First-principles data

| formula | symmetry | functional | remark | result |
|---|---|---|---|---|
| C13H10Br2FNO | P-1, no. 2 | r2SCAN+rVV10 | - | cell volume per atom 11.7 Å³/atom |
| Au4In3Sb3 | P3m1 | DFT-r2SCAN | - | average QTAIM atomic volume of Au 24.5 Å3; average QTAIM atomic volume of In 21.5 Å3; average QTAIM atomic volume of Sb 26.5 Å3 |
| Pt9Ti2V | P4/mmm, no. 123 | DFT-r2SCAN | - | absolute value of the spin moment μ_S at the V site (SOC included) 1.79 μ_B; total spin moment M_spin with spin–orbit coupling (SOC) 1.75 μB per formula unit |
| AgBiPd5 | P4/mmm, no. 123 | DFT-r2SCAN | - | 4d orbital population per Pd atom (occupied states) 9.4; palladium 4d band centre (filled states only, Fermi level at zero) -2.36 eV; 4d orbital population per Ag atom (occupied states) 9.8; silver 4d band centre (filled states only, Fermi level at zero) -4.19 eV; 6s orbital population per Bi atom (occupied states) 1.7; bismuth 6s band centre (filled states only, Fermi level at zero) -11.44 eV |
| VNi6Al3 | P21/m | DFT-r2SCAN | - | NN Ni–Al separation 2.41 Å; d_NN(Ni–Ni) 2.46 Å; NN V–Ni separation 2.48 Å |
| MoRu | Cmmm, no. 65 | DFT-r2SCAN | - | volume-specific absorption cross-section σ_abs/V of a small sphere in H₂O (400–700 nm) 6.2 μm²/μm³; volume-specific absorption cross-section σ_abs/V of a small sphere in H₂O (700–1350 nm) 2.2 μm²/μm³ |
| Sc4MgIr2Cu | R-3m | DFT-r2SCAN | - | volume-specific absorption cross-section σ_abs/V of a small sphere in H₂O (400–700 nm) 16 μm²/μm³; volume-specific absorption cross-section σ_abs/V of a small sphere in H₂O (700–1350 nm) 8.8 μm²/μm³ |
| NiPd4Cu5 | P4/mmm | DFT-r2SCAN | - | unscreened Drude plasma energy 5.11 eV; smallest eigenvalue of the unscreened plasma frequency tensor 4.92 eV; localized surface plasmon resonance quality factor −ε_1/ε_2 at 633 nm 0.52; solar absorptance α_s (opaque) 34 %; visible light transmittance of a 10 nm film 25 %; spectral extent of optical hyperbolicity 0.00 eV |
| K2NbF6 | P42/mnm | DFT-r2SCAN | - | magnetic moment per atom 0.11 μB per atom |
| Pd3Pt2Sb2 | C2/m | DFT-r2SCAN | - | real part ε_1 of the complex permittivity for 633 nm light -3.8; dielectric loss factor ε″ at 633 nm wavelength 17 |
| NbCoGe | Pnma | DFT-r2SCAN | metallic, and in good metals electrons carry most of the heat | Pugh ratio (K/G) 1.77; longitudinal acoustic velocity 6.11 km/s; transverse sound velocity 3.47 km/s; average elastic wave velocity v_m 3.86 km/s; T_D 477 K; glass limit of κ_lat 1.3 W/m-K |
| Rh2AuSi4 | R-3m | DFT-r2SCAN | - | 4d orbital population per Rh atom (occupied states) 8.4; rhodium 4d band centre (filled states only, Fermi level at zero) -3.79 eV; 5d orbital population per Au atom (occupied states) 9.5; gold 5d band centre (filled states only, Fermi level at zero) -5.43 eV; 3p orbital population per Si atom (occupied states) 2.7; silicon 3p band centre (filled states only, Fermi level at zero) -4.26 eV |